Simulation summary

optB88-vdW gives PbZn2O3 (space group Immm) an electron effective mass m* of 1.00 m0.
TPSS gives tetragonal Ba3SnHf2O9 (space group P4/mmm, No. 123) (P = 1.5 GPa) an electron effective mass m* of 0.44 m0.
GGA-PBEsol gives high-pressure clinoenstatite (MgSiO3) (space group C2/c) (-1% biaxial strain in the (100) plane) an electron effective mass m* of 0.41 m0.
SCAN gives AgHgSI (space group Pmma) (+1.6% biaxial strain in the (001) plane) an electron effective mass m* of 0.27 m0.
r2SCAN+D3(BJ) predicts that rhombohedral In2S2Se (space group R-3m, No. 166) has an electron effective mass m* of 0.25 m0.
GGA-PBEsol predicts that trigonal CsAlAsH (space group P3m1, No. 156) (biaxially strained by +2.4% in the (0001) plane) has an electron effective mass m* of 0.16 m0.
LDA+U gives cubic thallium manganese fluoride (space group Pm-3m, No. 221) an electron effective mass m* of 0.45 m0.
HSE predicts that triclinic C20H14MnO10 (space group P-1, No. 2) (remark: doubtful) has an electron effective mass m* of 3.76 m0.
LDA gives tetragonal Ga2Se2Te (space group I41md, No. 109) (biaxially strained by -1.5% in the (001) plane) an electron effective mass m* of 0.31 m0.
WC predicts that Nb2Fe3Sn2 (space group R3m) has an electron effective mass m* of 0.37 m0.
HSE06+D3 gives hexagonal krypton (space group P63/mmc, No. 194) (uniaxial strain ∥ [1-100]: +2%, transverse dimensions constant) an electron effective mass m* of 0.53 m0. As measured, unstrained Kr (solid, Fm-3m) has an electron mass of 0.5 m_e (from Wannier series of methyl iodide impurity, impurity absorption spectra).
r2SCAN+D3(BJ)+SOC gives triclinic C20H16Br2 (space group P-1, No. 2) (P = 1.5 GPa) an electron effective mass m* of 1.33 m0.
vdW-DF-cx gives Au2AsPS8 (space group P-4) an electron effective mass m* of 1.25 m0.
r2SCAN+D3(BJ) gives monoclinic benzene (C6H6) an electron effective mass m* of 1.42 m0.
rev-vdW-DF2 predicts that monoclinic ordered Sc2S1.5Te1.5 (space group Cm, No. 8) (remark: doubtful: the gap is so narrow that the bands may be inverted) has an electron effective mass m* of 0.54 m0.
r2SCAN+D3(BJ) gives triclinic C4Br4S3 (space group P-1, No. 2) (using the C4Cl4S3 cell parameters) an electron effective mass m* of 1.44 m0.